Computed values

Mg2ZnSe2S (space group Cmc21), Se-on-S antisite defect | r2SCAN with HSE06 band edges (remark: Its formation energy is below zero at every Fermi level, so either the crystal takes up this defect in bulk, or a competing phase that would limit it isn't listed) | unpaired electrons (charge +1): 1 | unpaired electrons (charge 0): 0.00
BaAuSF (space group Cmme), Ba on Au's site | r2SCAN with HSE06 band edges (remark: further charges may be stable) | unpaired electrons (charge +1): 0.00 | unpaired electrons (charge 0): 1
Ru3Al2Si3 (space group P-1), Ru-on-Al antisite defect, on the 2i (0.05, 0.64, 0.27) site | r2SCAN with HSE06 band edges | unpaired electrons (charge 0): 1 | unpaired electrons (charge -2): 1
chalcopyrite CuGaSe2 (space group I-42d), Ga on Cu's site | r2SCAN with HSE06 band edges | unpaired electrons (charge +2): 0.00 | unpaired electrons (charge +1): 1 | unpaired electrons (charge 0): 0.00
Zn2SeS (space group P-4m2), Se on Zn's site | r2SCAN with HSE06 band edges | unpaired electrons (charge +2): 0.00 | unpaired electrons (charge +1): 1 | unpaired electrons (charge 0): 0.00 | unpaired electrons (charge -1): 1 | unpaired electrons (charge -2): 0.00
Mg2HgZnSe4 (space group I-42m), Li substituting for Mg | r2SCAN+rVV10 with HSE06 band edges | unpaired electrons (charge +1): 0.00 | unpaired electrons (charge 0): 1 | unpaired electrons (charge -1): 0.00
MnAlSi (space group I4mm), interstitial H | r2SCAN with HSE06 band edges | unpaired electrons (charge +1): 0.00 | unpaired electrons (charge 0): 1
La2Ag2O2TeSe (space group P4mm), Ag vacancy defect | r2SCAN with HSE06 band edges (remark: further charges may be stable) | unpaired electrons (charge 0): 1 | unpaired electrons (charge -1): 0.00
MgAl2TiO6 (space group R3), Mg vacancy defect | r2SCAN with HSE06 band edges | unpaired electrons (charge -1): 1 | unpaired electrons (charge -2): 0.00
ZnPtF6 (space group R-3), Co substituting for Zn | r2SCAN with HSE06 band edges (remark: further charges may be stable) | unpaired electrons (charge +1): 4 | unpaired electrons (charge 0): 3
ordered Hg0.25Cd0.75Cl2 (space group R-3m), Y substituting for Cd | r2SCAN+rVV10 with HSE06 band edges | unpaired electrons (charge +1): 0.00 | unpaired electrons (charge 0): 1 | unpaired electrons (charge -1): 0.00
wurtzite GaN (space group P63mc), Mn interstitial | r2SCAN with HSE06 band edges | unpaired electrons (charge +3): 4 | unpaired electrons (charge +2): 5 | unpaired electrons (charge +1): 4 | unpaired electrons (charge 0): 3
2H-WS2, La substituting for W | r2SCAN+rVV10 with HSE06 band edges (remark: further charges may be stable) | unpaired electrons (charge -2): 1
Ba4TiSb4 (space group P42/nmc), Ba interstitial | r2SCAN+rVV10 with HSE06 band edges (remark: further charges may be stable) | unpaired electrons (charge +2): 0.00 | unpaired electrons (charge +1): 1
Li8PbO6 (space group R-3), Cl on O's site | r2SCAN with HSE06 band edges (remark: further charges may be stable) | unpaired electrons (charge +1): 0.00 | unpaired electrons (charge 0): 1
ordered Hg0.75Zn0.25S (space group P-43m), S-on-Hg antisite defect | r2SCAN+rVV10 with HSE06 band edges | unpaired electrons (charge +2): 0.00 | unpaired electrons (charge +1): 1 | unpaired electrons (charge 0): 0.00